Relaxed structures from a DFT study of Sb on Si's site next to interstitial C in Si (Fd-3m)

They can include metastable forms and reference structures, such as a clean host or a free molecule. Learned potentials proposed many of the starting structures, and made any amorphous part.

A periodic cell (CSbSi255, charge +1), relaxed in r2SCAN:
257
Lattice="-10.8885 10.8885 10.8885 10.8885 -10.8885 10.8885 10.8885 10.8885 -10.8885" pbc="T T T"
Si 10.908 8.204 -8.173
Si 9.509 12.239 -6.803
Si 9.608 6.93 -6.691
Si 6.913 9.631 -6.568
Si 10.9 5.442 -5.412
Si 8.16 13.613 -5.437
Si 5.422 5.39 -5.282
Si 8.22 8.188 -5.281
Si 5.425 10.949 -5.33
Si 9.52 4.09 -4.062
Si 14.966 4.11 -4.111
Si 12.26 6.816 -4.06
Si 4.087 14.963 -4.089
Si 4.045 4.029 -3.988
Si 6.812 6.798 -4.003
Si 4.075 9.535 -4.02
Si 9.582 9.565 -3.988
Si 6.817 12.295 -4.019
Si 5.444 2.69 -2.67
Si 10.889 2.721 -2.718
Si 2.698 5.44 -2.674
Si 8.177 5.433 -2.67
Si 13.617 5.443 -2.714
Si 5.439 8.171 -2.673
Si 10.92 8.166 -2.67
Si 2.707 10.903 -2.685
Si 8.171 10.912 -2.674
Si 5.438 13.641 -2.684
Si 9.529 1.36 -1.355
Si 12.25 4.08 -1.355
Si 17.687 4.079 -1.367
Si 4.079 17.694 -1.364
Si 4.073 1.338 -1.331
Si 1.34 4.074 -1.333
Si 6.803 4.07 -1.328
Si 4.074 6.801 -1.33
Si 9.54 6.807 -1.328
Si 1.348 9.53 -1.339
Si 6.809 9.536 -1.33
Si 4.08 12.262 -1.339
Si 5.445 -0.014 0.014
Si 2.713 2.714 0.014
Si 8.174 2.71 0.015
Si 13.618 2.713 -0.008
Si 19.045 2.712 -0.001
Si -0.018 5.441 0.017
Si 5.441 5.439 0.02
Si 10.9 5.436 0.016
Si 16.331 5.439 -0.001
Si 2.711 8.169 0.018
Si 8.171 8.169 0.02
Si 5.44 10.899 0.018
Si 2.715 13.625 0.009
Si 12.322 1.288 1.357
Si 1.347 1.353 1.365
Si 6.808 1.351 1.369
Si 17.669 1.351 1.351
Si 4.076 4.076 1.371
Si 9.558 4.052 1.369
Si 14.973 4.074 1.358
Si 1.349 6.803 1.369
Si 6.813 6.797 1.372
Si 12.259 6.802 1.369
Si 4.076 9.534 1.369
Si 9.534 9.534 1.371
Si 1.342 12.268 1.36
Si 6.807 12.261 1.369
Si 4.08 14.984 1.365
Si 1.358 17.7 1.36
Si 5.444 -2.719 2.719
Si 10.894 -2.722 2.724
Si 13.732 -0.122 2.687
Si 2.724 0.004 2.718
Si 8.174 -0.009 2.722
Si 19.023 -0.013 2.722
Si -0.017 2.712 2.723
Si 5.447 2.718 2.722
Si 10.939 2.671 2.711
Si 16.332 2.716 2.724
Si 2.712 5.44 2.723
Si 8.185 5.425 2.72
Si 13.619 5.436 2.722
Si -0.013 8.168 2.723
Si 5.444 8.166 2.722
Si 10.893 8.163 2.722
Si 2.707 10.903 2.721
Si 8.17 10.898 2.723
Si -0.025 13.635 2.728
Si 5.442 13.623 2.723
Si 2.72 16.347 2.722
Si 16.334 -2.724 3.352
Si 4.081 -4.068 4.08
Si 9.53 -4.078 4.086
Si 6.809 -1.368 4.079
Si 12.281 -1.38 4.077
Si 1.372 -1.341 4.095
Si 9.547 1.346 4.075
Si 14.99 1.329 4.077
Si 4.084 1.358 4.077
Si 1.347 4.075 4.076
Si 6.812 4.076 4.076
Si 12.265 4.063 4.075
Si 17.688 4.08 4.086
Si -1.38 6.804 4.073
Si 4.077 6.805 4.075
Si 9.534 6.798 4.076
Si 1.348 9.535 4.075
Si 6.805 9.533 4.075
Si -1.381 12.257 4.077
Si 4.075 12.262 4.075
Si 1.353 14.991 4.077
Si 14.867 -4.19 4.32
Si 5.444 -5.425 5.43
Si 8.167 -2.723 5.446
Si 5.442 -0.012 5.43
Si 10.91 -0.012 5.436
Si 2.715 2.715 5.429
Si 8.177 2.71 5.427
Si 13.622 2.7 5.436
Si -5.444 5.443 5.446
Si -0.02 5.44 5.424
Si 5.444 5.441 5.427
Si 10.901 5.433 5.427
Si -2.742 8.166 5.43
Si 2.713 8.171 5.427
Si 8.169 8.166 5.426
Si -0.013 10.898 5.433
Si 5.439 10.897 5.427
Si 2.712 13.623 5.433
Si 10.886 -5.439 5.451
Si 2.722 -2.717 5.451
Si -0.003 0.007 5.454
Si -5.45 10.888 5.451
Si -2.721 13.598 5.477
Si 13.549 -2.704 5.559
Si 9.524 -6.803 6.806
Si 6.804 -4.08 6.807
Si 4.084 -1.356 6.81
Si 9.535 -1.365 6.8
Si 6.809 1.344 6.776
Si 1.361 1.369 6.809
Si 12.254 1.356 6.805
Si -1.364 4.086 6.806
Si 4.077 4.076 6.774
Si 9.534 4.076 6.782
Si -4.087 6.806 6.807
Si 1.336 6.807 6.767
Si 6.801 6.809 6.781
Si 12.267 6.801 6.776
Si -6.811 9.526 6.809
Si -1.389 9.532 6.777
Si 4.075 9.535 6.782
Si 9.534 9.533 6.774
Si -4.094 12.239 6.828
Si 1.349 12.261 6.787
Si 6.803 12.274 6.767
Si 12.203 -4.095 6.87
Si 5.437 2.697 8.118
Si 2.692 5.434 8.106
Si 8.169 5.441 8.125
Si -0.035 8.165 8.117
Si 5.438 8.172 8.135
Si 10.913 8.173 8.118
Si 2.711 10.899 8.135
Si 8.176 10.918 8.106
Si 5.445 13.645 8.118
Si 10.883 -8.164 8.17
Si 8.162 -5.444 8.169
Si 5.443 -2.721 8.168
Si 10.857 -2.716 8.205
Si 2.721 0.005 8.17
Si 8.165 -0.005 8.152
Si -0.003 2.727 8.17
Si 10.888 2.722 8.156
Si -2.723 5.448 8.169
Si 13.615 5.445 8.152
Si -5.446 8.167 8.168
Si -8.172 10.889 8.17
Si -2.721 10.882 8.175
Si 4.032 6.799 9.448
Si 6.811 9.578 9.448
Si 4.087 -4.082 9.532
Si 9.505 -4.086 9.549
Si 6.805 -1.358 9.524
Si 4.085 1.372 9.522
Si 9.528 1.353 9.511
Si -4.081 4.105 9.549
Si 1.362 4.094 9.518
Si 6.806 4.054 9.451
Si 12.257 4.082 9.511
Si -1.358 6.811 9.522
Si 9.557 6.804 9.451
Si -4.085 9.523 9.532
Si 1.309 9.538 9.453
Si 12.238 9.525 9.522
Si 9.516 12.248 9.517
Si 4.072 12.301 9.453
Si 1.384 -1.351 9.558
Si -1.353 1.382 9.555
Si 8.138 2.708 10.849
Si 5.387 5.378 10.754
Si 10.902 5.472 10.848
Si 2.646 8.166 10.782
Si 8.232 8.223 10.754
Si 5.444 10.963 10.782
Si 2.735 -2.724 10.903
Si 8.149 -2.72 10.898
Si 0.007 0.009 10.902
Si 5.44 0.005 10.881
Si 10.873 0.006 10.898
Si -2.72 2.74 10.905
Si 2.722 2.737 10.885
Si -5.447 5.46 10.898
Si 0.01 5.454 10.887
Si -8.172 8.17 10.881
Si -2.717 8.167 10.887
Si 0.009 10.88 10.88
Si 10.873 10.888 10.885
Si 6.541 7.07 11.832
Si 4.149 9.46 11.996
Si 9.551 4.06 12.15
Si 6.798 1.364 12.248
Si 4.084 4.105 12.247
Si 1.37 6.829 12.24
Si -1.353 9.526 12.246
Si 9.505 9.526 12.247
Si 9.51 -6.814 12.253
Si 6.794 -4.086 12.251
Si 4.089 -1.356 12.252
Si 9.514 -1.359 12.253
Si 1.368 1.375 12.253
Si -1.353 4.1 12.253
Si -4.081 6.816 12.251
Si -6.81 9.521 12.252
C 5.381 8.231 12.509
Si 8.152 -5.449 13.608
Si 5.44 -2.723 13.608
Si 2.717 -0.002 13.606
Si 8.152 0.002 13.61
Si 0.009 2.739 13.611
Si 5.406 2.703 13.604
Si -2.718 5.458 13.608
Si 2.734 5.475 13.61
Sb 7.995 5.616 13.566
Si 4.089 -4.087 14.967
Si 1.364 -1.363 14.965
Si 6.789 -1.359 14.968
Si 4.063 1.35 14.983
Si -1.354 1.375 14.964
Si -4.083 4.101 14.962
Si 1.371 4.102 14.974
Si 6.68 4.003 15.086
Si 2.734 -2.721 16.318
Si 0.007 0.007 16.317
Si -2.719 2.741 16.313
Si 2.714 2.725 16.343
Si 1.353 1.361 17.697

A periodic cell (CSbSi255, net moment 1 μB), relaxed in r2SCAN:
257
Lattice="-10.8885 10.8885 10.8885 10.8885 -10.8885 10.8885 10.8885 10.8885 -10.8885" pbc="T T T"
Si 10.902 8.202 -8.174
Si 9.504 12.232 -6.802
Si 9.59 6.941 -6.691
Si 6.901 9.617 -6.569
Si 10.889 5.448 -5.423
Si 8.158 13.608 -5.435
Si 5.445 16.328 -5.443
Si 5.395 5.385 -5.277
Si 8.225 8.216 -5.277
Si 5.434 10.945 -5.345
Si 9.516 4.094 -4.067
Si 14.966 4.11 -4.111
Si 12.254 6.816 -4.065
Si 4.088 14.961 -4.088
Si 4.047 4.02 -3.972
Si 6.809 6.802 -4.021
Si 4.076 9.534 -4.034
Si 9.591 9.564 -3.972
Si 6.809 12.291 -4.02
Si 5.442 2.682 -2.661
Si 10.886 2.724 -2.723
Si 2.695 5.439 -2.674
Si 8.17 5.441 -2.68
Si 13.614 5.444 -2.718
Si 5.439 8.171 -2.682
Si 10.928 8.168 -2.661
Si 2.712 10.898 -2.692
Si 8.171 10.915 -2.674
Si 5.442 13.641 -2.682
Si 9.53 1.361 -1.358
Si 12.249 4.081 -1.358
Si 17.688 4.077 -1.366
Si 4.078 17.694 -1.365
Si 4.073 1.331 -1.325
Si 1.339 4.076 -1.332
Si 6.805 4.072 -1.331
Si 4.074 6.803 -1.335
Si 9.538 6.806 -1.331
Si 1.349 9.531 -1.341
Si 6.807 9.536 -1.335
Si 4.079 12.261 -1.341
Si 5.444 -0.019 0.019
Si 2.71 2.713 0.014
Si 8.174 2.712 0.013
Si 13.616 2.712 -0.011
Si 19.041 2.706 0.002
Si 5.441 5.44 0.017
Si 10.898 5.436 0.013
Si 16.33 5.438 -0.003
Si 2.712 8.169 0.016
Si 8.17 8.17 0.017
Si 5.441 10.898 0.016
Si 2.714 13.624 0.007
Si 2.714 19.056 -0.007
Si 12.323 1.288 1.358
Si 17.668 1.341 1.352
Si 1.344 1.352 1.364
Si 6.809 1.35 1.368
Si 4.076 4.076 1.369
Si 9.559 4.051 1.37
Si 14.973 4.072 1.356
Si 1.348 6.804 1.368
Si 6.814 6.796 1.369
Si 12.26 6.802 1.368
Si 4.078 9.532 1.368
Si 9.534 9.534 1.369
Si 1.343 12.267 1.362
Si 6.807 12.262 1.368
Si 4.078 14.985 1.363
Si 1.352 17.699 1.358
Si 5.444 -2.721 2.722
Si 10.9 -2.72 2.722
Si 13.733 -0.123 2.679
Si 2.721 0.003 2.719
Si 8.176 -0.009 2.721
Si 19.014 -0.024 2.732
Si -0.02 2.708 2.727
Si 5.447 2.717 2.721
Si 10.939 2.671 2.709
Si 16.33 2.71 2.722
Si 2.711 5.44 2.723
Si 8.185 5.425 2.718
Si 13.619 5.434 2.721
Si -0.014 8.169 2.721
Si 5.445 8.165 2.72
Si 10.893 8.164 2.721
Si 2.709 10.901 2.718
Si 8.171 10.899 2.723
Si -0.026 13.636 2.719
Si 5.441 13.624 2.721
Si 2.716 16.347 2.72
Si 16.541 -2.931 3.361
Si 4.078 -4.069 4.08
Si 9.536 -4.076 4.085
Si 6.81 -1.369 4.078
Si 12.286 -1.377 4.074
Si 1.366 -1.342 4.093
Si 9.548 1.345 4.075
Si 14.987 1.324 4.074
Si 4.084 1.357 4.076
Si 1.346 4.074 4.075
Si 6.812 4.076 4.075
Si 12.265 4.062 4.075
Si 17.687 4.075 4.085
Si -1.382 6.804 4.071
Si 4.077 6.805 4.074
Si 9.534 6.798 4.075
Si 1.348 9.537 4.073
Si 6.805 9.533 4.074
Si -1.381 12.263 4.075
Si 4.073 12.263 4.073
Si 1.347 14.991 4.075
Si 14.882 -4.179 4.32
Si 5.443 -5.425 5.43
Si 2.719 -2.716 5.449
Si 8.171 -2.723 5.445
Si 5.443 -0.013 5.429
Si 10.913 -0.014 5.434
Si 2.716 2.715 5.429
Si 8.178 2.709 5.425
Si 13.624 2.697 5.434
Si -0.022 5.44 5.423
Si 5.445 5.441 5.426
Si 10.901 5.432 5.425
Si -2.742 8.167 5.43
Si 2.712 8.172 5.426
Si 8.169 8.166 5.426
Si -5.451 10.892 5.449
Si -0.016 10.901 5.43
Si 5.438 10.898 5.426
Si 2.71 13.626 5.43
Si 10.891 -5.436 5.453
Si 13.554 -2.712 5.543
Si -0.005 0.006 5.459
Si -2.726 13.609 5.465
Si 9.526 -6.8 6.805
Si 6.805 -4.08 6.806
Si 4.083 -1.357 6.808
Si 9.538 -1.366 6.8
Si 6.81 1.341 6.775
Si 1.361 1.369 6.809
Si 12.255 1.355 6.806
Si -1.366 4.085 6.805
Si 4.078 4.076 6.775
Si 9.535 4.075 6.782
Si -4.087 6.805 6.806
Si 1.334 6.808 6.764
Si 6.801 6.809 6.782
Si 12.269 6.8 6.775
Si -6.81 9.527 6.808
Si -1.388 9.533 6.777
Si 4.074 9.536 6.781
Si 9.535 9.532 6.775
Si -4.094 12.245 6.824
Si 1.349 12.261 6.785
Si 6.803 12.277 6.764
Si 12.208 -4.088 6.869
Si 5.441 2.696 8.118
Si 2.69 5.436 8.103
Si 8.17 5.44 8.124
Si -0.033 8.168 8.118
Si 5.438 8.173 8.135
Si 10.914 8.169 8.118
Si 2.71 10.9 8.134
Si 8.174 10.92 8.103
Si 5.443 13.644 8.118
Si 10.882 -8.164 8.17
Si 8.162 -5.445 8.17
Si 5.443 -2.72 8.167
Si 10.858 -2.72 8.207
Si 2.723 0.007 8.171
Si 8.168 -0.006 8.151
Si -0.003 2.728 8.17
Si 10.888 2.722 8.157
Si -2.722 5.449 8.17
Si 13.616 5.442 8.151
Si -5.447 8.167 8.167
Si -8.173 10.887 8.171
Si -2.723 10.885 8.17
Si 4.026 6.8 9.444
Si 6.811 9.584 9.444
Si 4.086 -4.082 9.53
Si 6.805 -1.357 9.523
Si 4.086 1.374 9.523
Si 9.525 1.356 9.513
Si 1.362 4.095 9.518
Si 6.809 4.051 9.451
Si 12.254 4.085 9.513
Si -1.355 6.811 9.522
Si 9.56 6.801 9.451
Si -4.084 9.524 9.53
Si 1.312 9.536 9.455
Si 12.236 9.524 9.523
Si 9.515 12.248 9.518
Si 4.074 12.298 9.455
Si 9.503 -4.085 9.551
Si 1.391 -1.351 9.564
Si -1.354 1.383 9.556
Si -4.081 4.107 9.551
Si 5.386 5.379 10.739
Si 8.232 8.224 10.739
Si 2.657 8.174 10.786
Si 5.436 10.953 10.786
Si 10.867 -5.449 10.907
Si 2.741 -2.722 10.907
Si 8.148 -2.72 10.899
Si 0.009 0.012 10.903
Si 5.443 0.008 10.882
Si 10.875 0.008 10.896
Si -2.718 2.743 10.907
Si 2.726 2.742 10.887
Si 8.147 2.716 10.855
Si -5.447 5.463 10.899
Si 0.015 5.458 10.891
Si 10.895 5.463 10.855
Si -2.716 8.169 10.885
Si 0.01 10.882 10.877
Si 10.868 10.884 10.887
Si 6.52 7.09 11.798
Si 4.156 9.454 12.023
Si 6.8 1.37 12.246
Si 4.087 4.114 12.246
Si 9.535 4.076 12.174
Si 1.381 6.831 12.24
Si -1.35 9.526 12.244
Si 9.496 9.523 12.246
Si 9.508 -6.817 12.255
Si 6.792 -4.087 12.251
Si 4.094 -1.354 12.255
Si 9.514 -1.356 12.252
Si 1.37 1.378 12.253
Si -1.349 4.102 12.255
Si -4.08 6.818 12.251
Si -6.812 9.517 12.255
C 5.378 8.232 12.525
Si 8.149 -5.451 13.608
Si 5.442 -2.722 13.61
Si 2.719 0.001 13.607
Si 8.152 0.006 13.609
Si 0.014 2.742 13.615
Si 5.409 2.709 13.603
Si -2.715 5.461 13.608
Si 2.746 5.484 13.621
Sb 7.933 5.678 13.569
Si 4.09 -4.088 14.967
Si 1.365 -1.362 14.964
Si 6.791 -1.357 14.968
Si -1.353 1.376 14.964
Si 4.063 1.355 14.982
Si -4.082 4.103 14.959
Si 1.378 4.107 14.974
Si 6.669 4.021 15.086
Si 2.735 -2.721 16.317
Si 0.006 0.006 16.318
Si -2.718 2.744 16.311
Si 2.716 2.727 16.348
Si 1.353 1.361 17.697

A periodic cell (CSbSi255, charge -1), relaxed in r2SCAN:
257
Lattice="-10.8885 10.8885 10.8885 10.8885 -10.8885 10.8885 10.8885 10.8885 -10.8885" pbc="T T T"
Si 10.9 8.197 -8.175
Si 9.499 12.225 -6.803
Si 9.583 6.959 -6.683
Si 6.874 9.611 -6.57
Si 10.883 5.45 -5.435
Si 8.157 13.605 -5.434
Si 5.446 16.326 -5.444
Si 5.371 5.388 -5.272
Si 8.222 8.239 -5.272
Si 5.432 10.95 -5.348
Si 9.513 4.096 -4.073
Si 12.248 6.813 -4.07
Si 4.089 14.961 -4.088
Si 4.04 4.019 -3.962
Si 6.805 6.805 -4.034
Si 4.073 9.537 -4.038
Si 9.591 9.57 -3.962
Si 6.806 12.291 -4.018
Si 5.441 2.68 -2.66
Si 10.884 2.726 -2.727
Si 2.69 5.439 -2.669
Si 8.165 5.445 -2.688
Si 13.611 5.445 -2.721
Si 5.44 8.17 -2.688
Si 10.93 8.169 -2.66
Si 2.713 10.897 -2.692
Si 8.171 10.92 -2.669
Si 5.443 13.642 -2.679
Si 9.532 1.36 -1.359
Si 12.25 4.078 -1.359
Si 17.688 4.075 -1.366
Si 4.076 17.694 -1.366
Si 4.073 1.329 -1.324
Si 1.335 4.076 -1.329
Si 6.805 4.073 -1.335
Si 4.074 6.805 -1.336
Si 9.537 6.805 -1.335
Si 1.347 9.534 -1.339
Si 6.805 9.536 -1.336
Si 4.076 12.263 -1.339
Si 5.442 -0.022 0.02
Si 2.708 2.71 0.015
Si 8.174 2.712 0.011
Si 13.617 2.708 -0.012
Si 19.039 2.703 0.005
Si 5.44 5.44 0.015
Si 10.898 5.436 0.011
Si 16.329 5.437 -0.005
Si 2.711 8.17 0.015
Si 8.17 8.17 0.015
Si 5.44 10.899 0.015
Si 2.708 13.624 0.007
Si 2.709 19.05 -0.004
Si 1.34 1.348 1.364
Si 6.809 1.35 1.367
Si 12.331 1.279 1.36
Si 17.669 1.335 1.355
Si 9.563 4.047 1.369
Si 4.075 4.075 1.368
Si 14.973 4.07 1.355
Si 1.347 6.805 1.368
Si 6.817 6.793 1.368
Si 12.26 6.801 1.367
Si 4.081 9.529 1.369
Si 9.535 9.535 1.368
Si 1.342 12.268 1.369
Si 6.805 12.263 1.368
Si 4.074 14.986 1.363
Si 1.342 17.692 1.354
Si 5.442 -2.723 2.723
Si 10.903 -2.719 2.722
Si 13.744 -0.134 2.682
Si 2.719 0.002 2.72
Si 8.177 -0.01 2.72
Si 19.004 -0.035 2.742
Si -0.023 2.704 2.729
Si 5.447 2.717 2.72
Si 10.945 2.665 2.708
Si 16.329 2.707 2.722
Si 2.71 5.439 2.722
Si 8.188 5.421 2.717
Si 13.62 5.433 2.72
Si -0.016 8.171 2.72
Si 5.449 8.161 2.719
Si 10.893 8.163 2.72
Si 2.712 10.898 2.713
Si 8.171 10.9 2.722
Si -0.035 13.645 2.696
Si 5.439 13.626 2.72
Si 2.709 16.346 2.721
Si 16.685 -3.075 3.377
Si 4.075 -4.073 4.08
Si 9.538 -4.077 4.084
Si 6.81 -1.371 4.077
Si 12.283 -1.372 4.077
Si 1.362 -1.343 4.091
Si 9.548 1.345 4.076
Si 14.982 1.327 4.077
Si 4.084 1.356 4.075
Si 1.345 4.073 4.075
Si 6.812 4.076 4.075
Si 12.265 4.062 4.076
Si 17.687 4.072 4.084
Si -1.384 6.805 4.068
Si 4.077 6.804 4.074
Si 9.534 6.798 4.075
Si 1.348 9.539 4.071
Si 6.806 9.533 4.074
Si -1.375 12.272 4.067
Si 4.071 12.262 4.071
Si 1.338 14.985 4.067
Si 14.887 -4.152 4.318
Si 5.441 -5.426 5.431
Si 2.715 -2.716 5.448
Si 8.172 -2.725 5.444
Si 5.444 -0.015 5.427
Si 10.912 -0.011 5.436
Si 2.718 2.716 5.43
Si 8.178 2.709 5.425
Si 13.621 2.698 5.436
Si -0.026 5.44 5.419
Si 5.445 5.442 5.427
Si 10.901 5.432 5.425
Si -2.741 8.169 5.431
Si 2.711 8.174 5.423
Si 8.168 8.165 5.427
Si -0.017 10.905 5.427
Si 5.436 10.899 5.423
Si 2.705 13.627 5.427
Si 10.894 -5.435 5.454
Si 13.548 -2.71 5.541
Si -0.005 0.006 5.462
Si -2.729 13.615 5.454
Si 9.526 -6.799 6.804
Si 6.805 -4.08 6.805
Si 4.082 -1.357 6.807
Si 9.538 -1.368 6.8
Si 6.811 1.337 6.772
Si 1.362 1.369 6.809
Si 12.252 1.358 6.81
Si -1.368 4.084 6.804
Si 4.081 4.075 6.777
Si 9.536 4.074 6.782
Si -4.087 6.805 6.805
Si 1.33 6.808 6.758
Si 6.803 6.807 6.784
Si 12.273 6.799 6.772
Si -1.384 9.535 6.779
Si 4.075 9.535 6.78
Si 9.535 9.529 6.777
Si -4.091 12.25 6.819
Si 1.349 12.261 6.785
Si 6.802 12.28 6.759
Si 4.075 14.994 6.779
Si 12.208 -4.084 6.87
Si 5.448 2.693 8.116
Si 2.684 5.438 8.098
Si 8.172 5.438 8.126
Si -0.028 8.169 8.122
Si 5.438 8.172 8.135
Si 10.917 8.162 8.116
Si 2.711 10.899 8.134
Si 8.172 10.925 8.098
Si 5.441 13.638 8.122
Si 10.88 -8.165 8.171
Si 8.161 -5.445 8.171
Si 5.443 -2.719 8.166
Si 10.857 -2.722 8.21
Si 2.725 0.008 8.173
Si 8.172 -0.006 8.151
Si -0.002 2.73 8.171
Si 10.887 2.723 8.163
Si -2.722 5.449 8.171
Si 13.616 5.438 8.151
Si -5.448 8.167 8.166
Si -2.723 10.888 8.168
Si 6.82 4.038 9.449
Si 4.02 6.797 9.438
Si 9.572 6.79 9.449
Si 6.813 9.59 9.438
Si 4.085 -4.082 9.528
Si 6.804 -1.355 9.523
Si 4.089 1.376 9.524
Si 9.516 1.363 9.519
Si 1.363 4.096 9.518
Si 12.247 4.094 9.519
Si -1.353 6.811 9.523
Si -4.085 9.525 9.528
Si 1.324 9.532 9.463
Si 12.234 9.521 9.524
Si 9.514 12.247 9.518
Si 4.078 12.286 9.463
Si 9.5 -4.085 9.554
Si 1.393 -1.351 9.565
Si -1.355 1.387 9.559
Si -4.082 4.11 9.554
Si 5.385 5.369 10.709
Si 8.24 8.225 10.709
Si 2.674 8.174 10.801
Si 5.436 10.936 10.801
Si 10.863 -5.45 10.91
Si 2.744 -2.721 10.909
Si 8.146 -2.718 10.901
Si 0.011 0.014 10.903
Si 5.448 0.012 10.884
Si 10.874 0.013 10.895
Si -2.717 2.747 10.91
Si 2.732 2.748 10.889
Si 8.169 2.733 10.873
Si 10.877 5.441 10.873
Si -5.449 5.464 10.901
Si 0.018 5.46 10.893
Si -2.716 8.17 10.884
Si 0.014 10.881 10.876
Si 10.862 10.878 10.889
Si 6.523 7.087 11.727
Si 4.191 9.419 12.063
Si 6.791 -4.086 12.25
Si 6.807 1.379 12.242
Si 4.093 4.123 12.246
Si 9.485 4.125 12.233
Si -4.081 6.819 12.25
Si 1.387 6.83 12.244
Si -1.348 9.525 12.244
Si 9.487 9.517 12.246
Si 9.506 -6.82 12.257
Si 4.097 -1.352 12.256
Si 9.513 -1.352 12.251
Si 1.373 1.381 12.252
Si -1.347 4.104 12.257
Si -6.815 9.513 12.256
C 5.412 8.197 12.556
Si 8.147 -5.452 13.607
Si 5.444 -2.721 13.612
Si 2.719 0.002 13.608
Si 8.152 0.013 13.609
Si 0.018 2.744 13.618
Si 5.413 2.71 13.602
Si -2.715 5.463 13.607
Si 2.756 5.494 13.63
Sb 7.789 5.821 13.655
Si 4.092 -4.089 14.965
Si 1.365 -1.362 14.963
Si 6.794 -1.353 14.968
Si -1.351 1.377 14.963
Si 4.064 1.359 14.979
Si -4.084 4.106 14.957
Si 1.385 4.111 14.974
Si 6.651 4.027 15.095
Si 2.737 -2.722 16.315
Si 0.005 0.004 16.319
Si 5.438 0.006 16.336
Si -2.719 2.747 16.308
Si 2.716 2.726 16.351
Si 4.079 -1.36 17.695
Si 1.353 1.36 17.697
Si 2.713 -0.004 19.061
